DFT results

According to HISS, a Zn vacancy with added 2 H near the interface of amorphous Al2O3 on ZnO(11-20) (2.3 Å from interface 1 on the ZnO side) (remark: one site in one model; not checked against measurements) has a binding energy (positive if bound) relative to 2 free H atoms (charge +1 before and after) of 9.40 eV, a binding energy (positive if bound) relative to 2 free H atoms (charge 0 before and after) of 10.85 eV, a binding energy (positive if bound) relative to 2 free H atoms (Fermi level at mid-gap of ZnO) of 10.46 eV and a binding energy (positive if bound) relative to 2 free H atoms (Fermi level at the CBM of ZnO) of 7.03 eV.

At the HSE06 level, a regular Si-Si bond with 2 added H atoms near the SiO2/Si0.5Ge0.5(001) interface, Si0.5Ge0.5 strained to Si (1.6 Å from interface 1 on the Si0.5Ge0.5 side) (remark: one site in one model; includes a wider rearrangement of the stack; its depth differs with its charge; not checked against measurements) shows a binding energy (positive if bound) relative to 2 free H atoms (charge 0 before and after) of 4.34 eV, a binding energy (positive if bound) relative to 2 free H atoms (Fermi level at the VBM of Si0.5Ge0.5) of 4.34 eV, a binding energy (positive if bound) relative to 2 free H atoms (Fermi level at mid-gap of Si0.5Ge0.5) of 4.34 eV and a binding energy (positive if bound) relative to 2 free H atoms (Fermi level at the CBM of Si0.5Ge0.5) of 4.34 eV.

According to HISS, O vacancy decorated with 2 H atoms near the amorphous Al2O3/amorphous SiO2 interface (2.6 angstroms inside the Al2O3 (amorphous) from interface 1) (remark: one site in one model; a nearby site is lower; a lower state of another sort isn't counted; a lower structure may be missing; the passivant doesn't stay bonded at the defect; includes a wider rearrangement of the stack; not checked against measurements) has a binding energy (positive if bound) relative to 2 free H atoms (charge +2 before and after) of 5.62 eV and a binding energy (positive if bound) relative to 2 free H atoms (Fermi level at mid-gap of amorphous Al2O3) of 5.62 eV.

At the HSE06+D3(BJ) level, a V_S–2H complex near the a-Al2O3/monolayer MoS2 interface (defect depth 1.5 Å from interface 1, host monolayer MoS2) (remark: one site in one model; not checked against measurements) shows a binding energy (positive if bound) relative to 2 free H atoms (charge +1 before and after) of 7.39 eV, a binding energy (positive if bound) relative to 2 free H atoms (charge 0 before and after) of 6.33 eV, a binding energy (positive if bound) relative to 2 free H atoms (Fermi level at the VBM of monolayer MoS2) of 8.10 eV, a binding energy (positive if bound) relative to 2 free H atoms (Fermi level at mid-gap of monolayer MoS2) of 6.44 eV and a binding energy (positive if bound) relative to 2 free H atoms (Fermi level at the CBM of monolayer MoS2) of 5.54 eV.